First-principles data

Calculations on PdSbSe in Pmn21 with PET-MAD-S 1.6 (machine-learned potential) yield a ΔEf of -0.4 eV per atom.

With CHGNet 0.3.0 (machine-learned potential), we obtain for IrAg7 in Fm-3m (+3% biaxial strain in the (001) plane) an E(ε) − E(0) of 6.272 meV atom⁻¹ and a mean biaxial stress (tension positive) of 1.843 GPa.

Calculations on Cd2Hg2SSe2Te in Amm2 with Stillinger-Weber (force field) (remark: without LO-TO splitting) yield a top zone-centre optical mode of 333 cm^-1.

With DFT-r2SCAN, we obtain for Mo3 Ni1 Ta2 in R-3m a volume of 16 Å³ per atom.

Calculations on FeB-type MnB in Pnma (-2% biaxial strain in the (100) plane) with DFT-r2SCAN yield a lowest optical-branch frequency at the BZ center (negative for an imaginary mode) of 257.9 cm^-1.

Calculations on Ag1 Ba1 Ge1 Zn2 in I4mm with DFT-HSE06 (remark: doubtful: it includes the strain energy of another functional's geometry) yield a ΔEf of -0.3 eV per atom.

Calculations on In2 Sc1 Y2 in Immm with AM05 (remark: doubtful: it includes the strain energy of another functional's geometry) yield a ΔEf of -0.4 eV per atom.

Calculations on Zn3CdSSeTe2 in Cm with DFT (LDA) (remark: without LO-TO splitting) yield a top zone-centre optical mode of 300 cm^-1.

Calculations on Ba6 S1 Se1 Te4 in C2/m with optB88-vdW (remark: doubtful: it includes the strain energy of another functional's geometry) yield a ΔEf of -2.0 eV per atom.

Calculations on Si1 Ta3 in I4/mmm (on the lattice of Zr3Si) with r²SCAN+rVV10 yield a N(E) within ~0.2 eV of EF of 1.173 states/eV per atom and an average vF of 2.556 10⁵ m/s.

With DFT-r2SCAN, we obtain for Al2 As2 Ga1 Sb1 in I-4m2 a volume of 25 Å³ per atom.

With PET-OMAD-S (machine-learned potential), we obtain for Hg8SSe7 in P3m1 a lowest optical-branch frequency at the BZ center (negative for an imaginary mode) of 12.46 cm^-1.